Simulation summary

Task: estimate the HSE06 ΔSCF on r²SCAN+rVV10 geometries result for an Al atom (in C3H7AlO; bonded to O, and to 3 O of the surface) of the adsorbed product of the step O-H* + O-AlMe(OiPr)* → (O)2Al(OiPr)* + CH4 (earlier: AlMe2(OiPr) monomer binds at O-H and loses Me as CH4) on hydroxylated alpha-phase Al2O3 (0001) with 15.3 × 10¹⁴ bridging OH groups per cm² (areal coverage of 0.73 per square nanometer) (remark: its lab check passed, but had no case like this; the product may have lower forms).
Answer: ΔBE(Al 2p3/2) vs. the substrate peak -0.13 eV